| Compound | System | Functional | d_min(O–Hf) [Å] | d_max(O–Hf) [Å] | Surface–adsorbate O–Si bond length [Å] |
|---|---|---|---|---|---|
| hydroxylated (-111) face of monoclinic-phase HfO2 bearing 2.3 terminal and 2.3 bridging OH groups per square nanometer | surface O atom (bonded to 3 Hf, and to Si of the adsorbate; 1.2 Å below the adsorbate-free surface's top heavy atom) beside intact adsorbed SiH4, adsorption density 0.76 nm⁻² | r²SCAN+rVV10 | 2.25 | 2.38 | 1.71 |